Calculated properties

compound & symmetry & case & method & result \\
\hline
cubic CuCr2O4 & - & neutral native oxygen interstitial (O_i), 28-atom cell & PBEsol & density of states within about 0.4 eV of the Fermi level 0.500 states/eV per atom; spin polarisation near the Fermi level 97.78 %; net spin moment of the cell 20 μB; largest spin moment on one atom 2.330 μB \\
ZrNbTa2Si2 & P4mm & - & GAM & density of states within about 0.4 eV of the Fermi level 0.459 states/eV per atom \\
MoCuAl10 & P-1 & neutral Cu-on-Al antisite (next to 10 Al, 1 Cu and 1 Mo), 36-atom cell & r2SCAN & density of states within about 0.4 eV of the Fermi level 0.450 states/eV per atom \\
VCrPd14 & P4/mmm & neutral Pd vacancy (site 5 of 5), 32-atom cell & HSE06 & density of states within about 0.4 eV of the Fermi level 0.599 states/eV per atom; spin polarisation near the Fermi level 41.80 %; largest spin moment on one atom 3.621 μB \\
Zr5GaCd2 & I4/mcm & - & TM & density of states within about 0.4 eV of the Fermi level 1.237 states/eV per atom \\
Mn2CoPdNi4 & Pmmm & - & PBEsol & density of states within about 0.4 eV of the Fermi level 1.214 states/eV per atom; spin polarisation near the Fermi level 13.82 %; largest spin moment on one atom 3.024 μB \\
NiBiTe & P3m1 & bismuth-site phosphorus (P_Bi), 1 in 9 & PBEsol & density of states within about 0.4 eV of the Fermi level 0.474 states/eV per atom \\
MgHfPt2Bi2 & Fdd2 & neutral antisite platinum on the magnesium sublattice (Pt_Mg), 24-atom cell & PBEsol & density of states within about 0.4 eV of the Fermi level 0.373 states/eV per atom \\
InGe6Te8 & R-3 & - & rev-vdW-DF2 & density of states within about 0.4 eV of the Fermi level 0.346 states/eV per atom \\
TaNb14Rh & P4/mmm & neutral niobium monovacancy (V_Nb) (site 1 of 5), 32-atom cell & PBEsol & density of states within about 0.4 eV of the Fermi level 1.141 states/eV per atom \\
ScHf5N6 & C2/m & - & r2SCAN+SOC & density of states within about 0.4 eV of the Fermi level 0.286 states/eV per atom \\
RuRhAl12 & Amm2 & - & HSE03 & density of states within about 0.4 eV of the Fermi level 0.269 states/eV per atom \\
CrPt9Cu2 & P4/mmm & neutral copper monovacancy (V_Cu), 48-atom cell & r2SCAN & density of states within about 0.4 eV of the Fermi level 0.937 states/eV per atom; spin polarisation near the Fermi level 17.22 %; net spin moment of the cell 13.82 μB; largest spin moment on one atom 3.167 μB \\
Sn2Si6C5Ge3 & Pm & - & r2SCAN-L & density of states within about 0.4 eV of the Fermi level 0.164 states/eV per atom \\
HfCuSn & P4/nmm & hafnium-site zirconium (Zr_Hf), 1 in 8 & vdW-DF-C09 & density of states within about 0.4 eV of the Fermi level 0.423 states/eV per atom \\
Pt5S3Se6Te & P3m1 & neutral selenium monovacancy (V_Se) (site 5 of 6), 45-atom cell & HSE06+D3(BJ) & density of states within about 0.4 eV of the Fermi level 0.215 states/eV per atom \\
NbWMo2Se8 & Cm & - & r2SCAN+rVV10 & density of states within about 0.4 eV of the Fermi level 0.310 states/eV per atom \\
CrMoC & Ima2 & - & LAK & density of states within about 0.4 eV of the Fermi level 0.711 states/eV per atom \\
Zr5Si4 & P63/mcm & - & HISS & density of states within about 0.4 eV of the Fermi level 0.363 states/eV per atom \\
rock-salt ScSe & Fm-3m & scandium-site lanthanum (La_Sc), 1 in 16 & HSE06 & density of states within about 0.4 eV of the Fermi level 0.513 states/eV per atom \\
V7Ir & I4/mmm & neutral Ir-on-V antisite (site 1 of 3), 32-atom cell & PBEsol & density of states within about 0.4 eV of the Fermi level 0.820 states/eV per atom \\
Mg3Zr2 & R-3m & - & r2SCAN & density of states within about 0.4 eV of the Fermi level 0.712 states/eV per atom \\
Ba3MgY3Se8 & R-3m & P substituting for Se (6-fold site), 1 in 16 & PBEsol & density of states within about 0.4 eV of the Fermi level 0.158 states/eV per atom \\
ZrCu6Ga6 & C2/m & neutral gallium monovacancy (V_Ga) (site 3 of 3), 26-atom cell & PBEsol & density of states within about 0.4 eV of the Fermi level 0.312 states/eV per atom \\
V4Ni5 & I4/mmm & - & r2SCAN & density of states within about 0.4 eV of the Fermi level 1.133 states/eV per atom \\
Y4IrTe3 & Cmmm & - & optB88-vdW & density of states within about 0.4 eV of the Fermi level 0.632 states/eV per atom \\
anti-Th3P4-type Y4Sb3 & - & - & r2SCAN & density of states within about 0.4 eV of the Fermi level 0.880 states/eV per atom \\
Ag7AuAlGeSb & Cm & - & SOGGA11 & density of states within about 0.4 eV of the Fermi level 0.330 states/eV per atom \\
delta-Pd2Al3 & P-3m1 & palladium-site silver (Ag_Pd), 8.33% Ag & r2SCAN+rVV10 & density of states within about 0.4 eV of the Fermi level 0.218 states/eV per atom \\
A15 Nb3Sn & - & niobium-site germanium (Ge_Nb), 1 in 24 & LDA & density of states within about 0.4 eV of the Fermi level 0.968 states/eV per atom \\
MgY2CoC & P4/mmm & - & r2SCAN & density of states within about 0.4 eV of the Fermi level 0.546 states/eV per atom \\
TiMo3S2Se6 & Cm & sulfur-site nitrogen (N_S) (next to 3 Mo), 1 in 4 & BEEF-vdW & density of states within about 0.4 eV of the Fermi level 0.381 states/eV per atom \\